Computed values

According to DFT-LDA, SnGeSSe (P21/m) has a calculated band gap of 0.75 eV.

At the HSEsol level, Mn2SrF6 (C2/m, monoclinic) (remark: not the ground state) shows a calculated band gap of 4.38 eV.

At the DFT (PBEsol) level, the (110) surface of ZrTiNbN3 (I4mm) (6.6 Å film) shows a calculated band gap of 0.00 eV.

At the MS-B86bl level, a (100) slab of InPd2Y2 (P4/mbm, tetragonal) (7.7 Å film) shows a calculated band gap of 0.00 eV.

At the HSE06 hybrid DFT level, InAl3P2As2 (Amm2) shows a calculated band gap of 1.64 eV.

At the HSE06 hybrid DFT level, Al4Cu4Pd4Ti2ZrHf (I-42m, tetragonal) shows a calculated band gap of 0.00 eV.

At the HISS level, a (10-10) slab of Rh3La2Ge (P63/mmc, hexagonal) (4.9 Å film) shows a calculated band gap of 0.00 eV.

At the HSE06 hybrid DFT level, a (11-20) slab of SnNb4C2S (P-6m2, hexagonal) (8.1 Å film) shows a calculated band gap of 0.00 eV.

According to r2SCAN meta-GGA, the (111) surface of AuCu3-type YSn3 (Pm-3m) (10.7 Å film) has a calculated band gap of 0.00 eV.

According to HSE06 hybrid DFT, La8Si7Ge (Cm, monoclinic) has a calculated band gap of 0.00 eV.

According to DFT-LDA, the (100) surface of Ni5Cu6 (C2/m) (12.2 Å film) has a calculated band gap of 0.00 eV.

According to HSE06 hybrid DFT, Ta5Ti2 (I4/mmm, tetragonal) has a calculated band gap of 0.00 eV.

According to PBEsol+SOC, YU3Bi4 (Pm-3m) has a calculated band gap of 0.00 eV.

At the SOGGA level, a (11-20) slab of ScCsS2 (P63/mmc, hexagonal) (7.7 Å film) shows a calculated band gap of 2.13 eV.

At the HSE06 hybrid DFT level, a (10-10)-oriented slab of Bi2La3Se (about 12 Å thick (on the ordered crystal's own axes), with As for the outermost Bi) shows a calculated band gap of 0.00 eV.

At the r2SCAN meta-GGA level, a (110) slab of AgAuLa2Mg4 (Amm2, orthorhombic) (9.9 Å film) shows a calculated band gap of 0.00 eV.

According to HSE06 hybrid DFT, a (11-20) slab of Hg3CdSe2Te2 (R3m, rhombohedral) (11.2 Å film) has a calculated band gap of 1.16 eV.

At the HSE06 hybrid DFT level, Ir2ZrSi (Cmcm, orthorhombic) shows a calculated band gap of 0.00 eV.

According to HSE06 hybrid DFT, a (010) slab of GaInPSb (Cm, monoclinic) (8.5 Å film) has a calculated band gap of 1.62 eV.

At the DFT (PBEsol) level, Ti4MnCo5 (P4/mmm) shows a calculated band gap of 0.00 eV.

At the r2SCAN meta-GGA level, the (110) surface of MoPAs (C2/m) (8.9 Å film) shows a calculated band gap of 0.00 eV.

According to HSE06 hybrid DFT, a (010) slab of Sn2Ta (Fddd, orthorhombic) (4.9 Å film) has a calculated band gap of 0.00 eV.

At the DFT (PBEsol) level, PdFeP (P4/nmm, tetragonal) shows a calculated band gap of 0.00 eV.

According to HSE06 hybrid DFT, the (110) surface of MgZr4Zn (P4/mmm) (8.9 Å film) has a calculated band gap of 0.00 eV.

At the r²SCAN+SOC level, a (11-20) slab of Al4CuAg2Ir (P3m1, trigonal) (8.4 Å film) shows a calculated band gap of 0.00 eV.

According to HSE06 hybrid DFT, a (010) slab of AlPt4Sc2Ge (Amm2, orthorhombic) (3.5 Å film) has a calculated band gap of 0.00 eV.

At the PBEsol+DMFT level, a (110) film of ZrTiCu (about 9 Å thick) shows a calculated band gap of 0.00 eV.

According to r²SCAN+D3(BJ)-ATM, Sr2PoS (P4/mmm) has a calculated band gap of 2.21 eV.

According to HISS, a (11-20) slab of NiRu3 (P-6m2, hexagonal) (6.7 Å film) has a calculated band gap of 0.00 eV.

At the r²SCAN+D3(BJ)+SOC level, the (100) surface of SrCaSb (I4/mmm) (9.7 Å film) shows a calculated band gap of 0.16 eV.

According to HSE06 hybrid DFT, a (110) slab of Tl3Na2Br5 (C2/m, monoclinic) (8.4 Å film) has a calculated band gap of 3.92 eV.

At the DFT-LDA level, AlZnAgSc (F-43m, cubic) shows a calculated band gap of 0.00 eV.